Computed values

Within PBE+D3(BJ), AsSbCl3I3 (P3) (remark: without LO-TO splitting) is found to have a highest zone-center phonon of 272 cm⁻¹.
In4TeSeS2 (P3m1) was studied in PET-OMAD-S+D3(BJ) (machine-learned potential), where its volume equals 27.4 Å³ per atom.
Y5N3P2 (R-3m) (with the lattice vectors of Sc5N3P2) was studied in PBE, where its density of states within about 0.2 eV of the Fermi level equals 0.225 states/eV per atom.
ZrHf2TiSe8 (C222) was studied in PBE, where its density of states within about 0.4 eV of the Fermi level equals 0.223 states/eV per atom.
ZrRuSi4 (Amm2) was studied in r2SCAN (remark: doubtful), where its density of states within about 0.2 eV of the Fermi level equals 0.116 states/eV per atom.
α-ThSi2-type LaSi2 was studied in revPBE, where its density of states within about 0.2 eV of the Fermi level equals 0.501 states/eV per atom.
Within PET-OMat-S (machine-learned potential), SnHg2SeTe2 (P-3m1) is found to have a formation energy of -0.12 eV per atom.
Within PET-MAD-S 1.6 (machine-learned potential), BaGa2H2 (P-3m1) is found to have a lowest optical phonon at the zone centre (negative if imaginary) of 98.66 cm⁻¹.
K4AlTaCl12 (R-3m) (+2.4% biaxial strain parallel to (10-10), zero out-of-plane strain) was studied in AM05, where its hole mass (harmonic mean over directions) equals 2.228 m_e.
Within optB86b-vdW, ScSi3 (Pm-3m) is found to have a shear modulus (Hill average) of 43.22 GPa, a Young's modulus (Hill average) of 112.6 GPa, an elastic constant C11 of 132.2 GPa, an elastic constant C12 of 76.32 GPa, an elastic constant C44 of 57.87 GPa and a Poisson's ratio (Hill average) of 0.302.
TaSiCSn (Pmm2) (at a pressure of 5 GPa) was studied in r2SCAN, where its density of states within about 0.2 eV of the Fermi level equals 0.502 states/eV per atom and its mean Fermi velocity equals 4.081 10⁵ m/s.
Within HSE06@PBE, Lu2GaAlO6 (R3) is found to have a calculated smallest direct gap of 6.444 eV.
Within PET-OMat-S (machine-learned potential), Sn3GeO8 (C2/m) is found to have a volume of 11.9 Å³ per atom.
Rh3Ag3Sb2 (P4mm) was studied in PBEsol, where its volume equals 16.7 Å³ per atom.
Within WC, a sheet of InSbSeTe2 (remark: doubtful) is found to have an electron affinity of 4.95 eV.
TiMnGa2 (Cmmm) ((001) plane strained biaxially by +2.25%) was studied in PBEsol, where its lattice constant a equals 5.480 Å, its lattice constant b equals 11.06 Å, its lattice constant c equals 3.793 Å, its density equals 7.000 g/cm³, its mean distance to the nearest neighbour equals 2.668 Å and its shortest distance from Ga to its first shell of neighbours equals 2.660 Å.
Within r2SCAN, Hf2Rh3Pt3B2 (P4mm) is found to have a density of states within about 0.2 eV of the Fermi level of 0.317 states/eV per atom.
Within rSCAN, Y3CF5 (P-62m) is found to have a calculated band gap of 1.54 eV.
Mg4GeSiO8 (F-43m) was studied in rigid-ion Morse (force field), where its shear modulus (Hill average) equals 89.30 GPa, its Young's modulus (Hill average) equals 228.8 GPa, its elastic constant C11 equals 272.2 GPa, its elastic constant C12 equals 125.4 GPa, its elastic constant C44 equals 101.8 GPa and its Poisson's ratio (Hill average) equals 0.281.
TiTaSeTe3 (P3m1) was studied in vdW-DF2, where its volume equals 30.4 Å³ per atom.
ZrPt6Si6 (P6/mmm) (at a pressure of 10 GPa) was studied in CHGNet 0.3.0 (machine-learned potential), where its volume equals 15.0 Å³ per atom.
TiSi2O6 (C222) (+1% biaxial strain in the (001) plane) was studied in LDA, where its energy relative to the unstrained cell equals 0.961 meV/atom and its mean in-plane stress, positive in tension equals 1.033 GPa.
PbBiFeTiO6 (Imm2) (+3% biaxial strain in the (001) plane) was studied in PBEsol, where its electron effective mass equals 1.42 electron masses.
TiTaSi2 (Pm) (at a pressure of 7.5 GPa) was studied in r2SCAN, where its volume equals 14.4 Å³ per atom.